Calculated properties

amorphous SiO2 with 4.1 OH per nm², reaction O-H* + Mo(cht)(CO)3 → O-Mo(CO)3(cht·H)* (Mo(cht)(CO)3 = tricarbonyl(cycloheptatriene)molybdenum) at a full inhibitor layer of trimethoxy(propyl)silane (bound by Si(nPr)(OMe)3 + H* → SiC5H13O2* + CH4O; 2.8 per nm²), 1.45 nm² cell | ωB97M-V//r2SCAN+rVV10 (remark: not checked against measurements; from a constrained structure, not a true saddle; one patch of a glass that a learned potential made; the slab has a lower form) | transition-state energy (relative to the separated reactants): 2.29 eV | activation barrier (from the adsorbed state): 2.94 eV | shift of the transition-state energy by the inhibitor (inhibited less uninhibited surface, each at its best site): 2.26 eV
Ga2NiSc (Cmcm), structure optimized with r2SCAN, axes chosen so that b > c > a | HSE06 | ballistic conductance per area (across the (111) plane): 0.544 ×10¹⁵ S/m²
Si-N bond breaking by acid hydrolysis (H3O⁺ in water, Si3N4 cluster model SiF3-N(SiH3)2), explicit solvation by 3 further H2O, 1 mol dm⁻³ etchant, by an associative mechanism | r2SCAN-D4/SMD//B3LYP-D4 (remark: this method missed its lab check; ωB97M-V's Si-N barriers are far below those from measured etch rates) | Gibbs energy barrier at 25 °C (largest rise from the reactants or any minimum reached first): 58.8 kJ/mol | log10 of the Eyring rate per bond in s⁻¹ (25 °C, 1 mol/L of etchant): 2.5
nitrogen–rhodium neutral-atom pair in isolation, pair energy minus the sum of the isolated-atom energies, lowest state found | scalar-relativistic LDA (remark: not checked against measurements) | interaction energy (0.45 Å apart): 859.7 eV | interaction energy (0.5 Å apart): 638.0 eV | interaction energy (0.6 Å apart): 351.4 eV | interaction energy (0.7 Å apart): 188.5 eV | interaction energy (0.8 Å apart): 100.5 eV | interaction energy (0.9 Å apart): 52.83 eV
a-InGaZnO4 at a low density of 5.24 g/cm³, Zn atom (neighbours O at 1.89, 1.97, 1.97 and 2.05 Å; nearest metal Zn at 2.77 Å), sample 1, generated by quenching, no defect introduced | r2SCAN (remark: not checked against measurements; a learned potential made the glass) | initial-state Zn 1s binding-energy shift (relative to its element's mean in the defect-free film): 0.09 eV
nickel cluster (n = 5) on a monolayer WS2 support, minimum-energy configuration found, non-reacted with the surface | r2SCAN+rVV10 (remark: this method missed its lab check) | binding energy per atom against isolated adatoms (positive if bound): 0.15 eV | energy to detach one atom as an isolated adatom: 0.26 eV | energy per atom relative to the bulk metal: 1.70 eV | binding energy per atom against free atoms (positive if bound): 3.14 eV | energy to split into adsorbed clusters of 3 and 2 atoms: 0.35 eV
I-exchanged Ge(111):H (one H per top Ge atom) with 0.8 H per nm² converted to I, reaction H(surface) + HI(g) → I(surface) + H2(g), 1.25 nm² slab cell | r2SCAN+rVV10 (remark: this method missed its lab check on metals) | mean reaction energy (from zero up to this coverage): -1.07 eV
*SiF2I → *SiF2 + *I on NbSi2(10-12) (Si-terminated) | r2SCAN+rVV10//rev-vdW-DF2 (remark: not checked against measurements) | reaction energy (each species adsorbed separately): -0.44 eV
amorphous HfO2 with 6.7 OH per 100 Å² of surface, reaction O-[C4H12NSi]* + HfCl4 → O-HfCl3* + [C4H12NSi]Cl at a full inhibitor layer of bis(dimethylamino)dimethylsilane (bound by SiMe2(NMe2)2 + H* → SiC4H12N* + C2H7N; 1.7 per nm²), less one molecule per cell,, surface cell area 1.19 nm², p = 10 Pa | transition-state theory on ωB97M-V//r2SCAN+rVV10 (remark: not checked against measurements; from a constrained structure, not a true saddle; one patch of a glass that a learned potential made; other bonds change too; with estimated vibrations) | log10 of the rate constant of the reaction from the adsorbed state in s⁻¹ (250 °C): -5.6
adsorbate-free Mo(110), surface Mo atom (bonded to 10 Mo, and to Si of the adsorbate; level with the adsorbate-free surface's top heavy atom; one of 4 alike) beside reacted SiCl2 (split into Si (on Mo) and 2 × Cl (on Mo)), adsorbate coverage of 0.89 per nm² | PBEsol ΔSCF on r2SCAN+rVV10 geometries (remark: its lab check passed, but had no case like this; other products may be lower) | core-level Mo 3d5/2 binding energy (from the Fermi level, calibrated to one measured line): 227.63 eV | core-level Mo 3d5/2 binding-energy shift (relative to the substrate's own line): -0.26 eV
beta-Si3N4, Ti_Si-C_Si complex, charge 0, Cs symmetry, local vibrational mode: the highest of 2, in a phonon gap | r2SCAN (remark: may lie within the host's longitudinal optical band) | share of the mode's kinetic energy (on an N 1.47 Å from the defect's C): 0.23 | share of the mode's kinetic energy (on the defect's C): 0.18 | share of the mode's kinetic energy (on an N 1.52 Å from the defect's C): 0.09 | share of the mode's kinetic energy (on an N 1.55 Å from the defect's C): 0.07 | share of the mode's kinetic energy (on an N 1.56 Å from the defect's C): 0.05 | share of the mode's kinetic energy (on a nearby Ti): 0.04
initially bare AlN(10-10), after adsorbing 8.6 Cl per nm², reaction HCl(g) → Cl(surface) + 1/2 H2(g), 0.93 nm² cell | RPBE//r2SCAN+rVV10 (remark: not checked against measurements; a rebuilt layer, which a real surface needn't reach) | mean reaction energy (from zero up to this coverage): -0.25 eV
SiF2 adsorbed on Ru/Si-terminated CsCl-type RuSi(110) | rev-vdW-DF2 | shortest bond from adsorbate Si to surface Ru: 2.42 Å | shortest bond from adsorbate Si to surface Si: 2.91 Å | F-Si bond length within the adsorbate: 1.61 Å
bare C54-phase TiSi2(001), reaction H2 → H* + H*, in-plane cell area 1.57 nm² | optB88-vdW//r2SCAN+rVV10 (remark: r2SCAN+rVV10 missed its lab check on barriers; the slab has a lower form) | activation barrier (from the adsorbed state): 0.44 eV | transition-state energy (relative to the separated reactants): 0.07 eV
the Σ59 (7-13)[11-2] symmetric tilt grain boundary in CsCl-type NiAl | r2SCAN + Landauer transport (remark: this method missed its lab check on pure metals' clean boundaries) | specific resistance: 0.701 fΩ m² | mean electron reflection probability: 41.5 % | Landauer conductance per area: 0.5925 ×10¹⁵ S/m²
Ir (Fm-3m), freestanding 0.77-nm-thick (100)-oriented thin film, slab of 4 atomic layers, ordered F adlayer (6.7 atoms/nm²) on the top surface | RPBE on rescaled r2SCAN geometries (remark: this method missed its lab check on elements' work functions) | work function (mean of the top and bottom faces): 5.74 eV